{"compound": "cubic Cs2RbFeCl6", "space_group": "Fm-3m", "method": "r2SCAN+U+rVV10", "Cl 3p orbital occupancy per atom": 5.7, "centroid of the occupied Cl 3p PDOS (E_VBM = 0) [eV]": -1.11}
{"compound": "SrNi2(AsO4)2·2H2O", "space_group": "C2/m", "method": "HSE06", "calculated electronic band gap [eV]": 5.01}
{"compound": "orthorhombic ScZnGaAl", "space_group": "Pmmm", "method": "r2SCAN", "mean atoms-in-molecules (AIM) charge on Sc [e]": 1.37, "mean atoms-in-molecules (AIM) charge on Zn [e]": -0.58, "mean atoms-in-molecules (AIM) charge on Ga [e]": -0.92, "mean atoms-in-molecules (AIM) charge on Al [e]": 0.12}
{"compound": "monoclinic CrSbSe", "space_group": "P21/c", "method": "r2SCAN", "separation of the two highest valence bands in the VBM spin channel [eV]": 0.47}
{"compound": "MgSn(BO3)2", "space_group": "R-3", "method": "r2SCAN", "O 2p orbital occupancy per atom": 5.0, "centroid of the occupied O 2p PDOS (E_VBM = 0) [eV]": -2.69}
{"compound": "triclinic C16H18N2", "space_group": "P-1", "method": "r2SCAN+rVV10", "C 2p orbital occupancy per atom": 2.9, "centroid of the occupied C 2p PDOS (E_VBM = 0) [eV]": -4.74, "H 1s orbital occupancy per atom": 0.7, "centroid of the occupied H 1s PDOS (E_VBM = 0) [eV]": -5.22, "N 2p orbital occupancy per atom": 3.2, "centroid of the occupied N 2p PDOS (E_VBM = 0) [eV]": -4.15}
{"compound": "orthorhombic Ba6RhAu2", "space_group": "Pnnm", "method": "r2SCAN", "Ba 5p orbital occupancy per atom": 6.0, "barycentre of the filled part of the Ba 5p band referenced to the Fermi energy [eV]": -14.35, "Rh 4d orbital occupancy per atom": 9.1, "barycentre of the filled part of the Rh 4d band referenced to the Fermi energy [eV]": -1.88, "Au 5d orbital occupancy per atom": 9.8, "barycentre of the filled part of the Au 5d band referenced to the Fermi energy [eV]": -4.81}
{"compound": "monoclinic AgCrO4", "space_group": "P21/c", "method": "HSE06", "calculated electronic band gap [eV]": 1.66}
{"compound": "hexagonal Ag2InGa2", "space_group": "P63/mmc", "method": "r2SCAN", "atomic volume [Å³ per atom]": 20.5}
{"compound": "monoclinic Cu2Si", "space_group": "Cm", "method": "r2SCAN", "mean atoms-in-molecules (AIM) charge on Cu [e]": -0.03, "mean atoms-in-molecules (AIM) charge on Si [e]": 0.06}
{"compound": "monoclinic KNaFeO3", "space_group": "C2/c", "method": "r2SCAN", "average on-site plus induced spin moment μ_s per Fe [μB]": 3.89}
{"compound": "rhombohedral VMoMnFeAl", "space_group": "R3m", "method": "r2SCAN", "net spin moment [μB/atom]": 0.00}
{"compound": "Ni4PtZn3", "space_group": "Pmma", "method": "r2SCAN", "resistivity × MFP, worst axis [×10⁻¹⁶ Ω m²]": 15.2, "current spin polarisation P [%]": 33}
{"compound": "hexagonal LiBa2CuP2", "space_group": "P-6m2", "method": "r2SCAN", "m_h (∥ ab) [m0]": 0.28, "hole eff. mass (c direction) [m0]": 1.8}
{"compound": "Ca3Ag2Au2", "space_group": "Cmmm", "method": "r2SCAN", "stiffness coefficient c44 [GPa]": 6.7, "stiffness coefficient c55 [GPa]": 33.8, "stiffness coefficient c66 [GPa]": 5.0}
{"compound": "triclinic K2B4O5(OH)4·H2O", "space_group": "P-1", "method": "r2SCAN", "average Bader volume of K [Å^3]": 19.8, "average Bader volume of H [Å^3]": 1.8, "average Bader volume of B [Å^3]": 1.4, "average Bader volume of O [Å^3]": 16.5}
{"compound": "hexagonal Mo2GaC", "space_group": "P-6m2", "method": "r2SCAN", "elastic shear modulus [GPa]": 119, "E [GPa]": 303, "negative ratio of transverse to axial strain": 0.27, "ρ [g/cm³]": 8.72, "incompressibility K [GPa]": 224, "universal anisotropy": 0.77, "experimental value": "Mo2GaC (P63/mmc): density 8.79 g/cm³ (theoretical density from lattice parameters)"}
{"compound": "rhombohedral RaCo2(PO4)2", "space_group": "R-3", "method": "r2SCAN+U", "Co 3d orbital occupancy per atom": 7.2, "centroid of the occupied Co 3d PDOS (E_VBM = 0) [eV]": -2.85, "P 3p orbital occupancy per atom": 1.1, "centroid of the occupied P 3p PDOS (E_VBM = 0) [eV]": -5.98, "O 2p orbital occupancy per atom": 5.1, "centroid of the occupied O 2p PDOS (E_VBM = 0) [eV]": -3.78}
{"compound": "tetragonal BaMnGa2Ge", "space_group": "P4/mmm", "method": "r2SCAN", "Ba 5p orbital occupancy per atom": 5.9, "barycentre of the filled part of the Ba 5p band referenced to the Fermi energy [eV]": -13.74, "Mn 3d orbital occupancy per atom": 5.9, "barycentre of the filled part of the Mn 3d band referenced to the Fermi energy [eV]": -2.66, "Ga 4s orbital occupancy per atom": 1.4, "barycentre of the filled part of the Ga 4s band referenced to the Fermi energy [eV]": -6.23}
{"compound": "hexagonal Nb2FeSi3", "space_group": "P63/mmc", "method": "r2SCAN", "average interband ε₂ between 800 and 2500 nm": 34}
{"compound": "monoclinic LiSrFeF6", "space_group": "P21/c", "method": "r2SCAN+U", "size of the Sr NMR quadrupolar coupling C_Q [MHz]": 13.8, "highest Sr NQR frequency [MHz]": 2.30, "V_zz(Fe) [×10²¹ V/m²]": 0.99, "quadrupole asymmetry parameter for iron": 0.85}
{"compound": "tetragonal Sc3Pd2", "space_group": "P4/mbm", "method": "r2SCAN", "λ_dip (reflectance) [nm]": 430, "dip reflectivity R_dip [%]": 35}
{"compound": "orthorhombic Cs5TcO4Cl2", "space_group": "Amm2", "method": "r2SCAN+rVV10", "E_f [eV per atom]": -1.90}
{"compound": "monoclinic ZnGa3Sn", "space_group": "P21/m", "method": "r2SCAN", "Zn 3d orbital occupancy per atom": 9.9, "barycentre of the filled part of the Zn 3d band referenced to the Fermi energy [eV]": -7.84, "Ga 4s orbital occupancy per atom": 1.3, "barycentre of the filled part of the Ga 4s band referenced to the Fermi energy [eV]": -5.95, "Ga 4p orbital occupancy per atom": 2.1, "barycentre of the filled part of the Ga 4p band referenced to the Fermi energy [eV]": -3.70}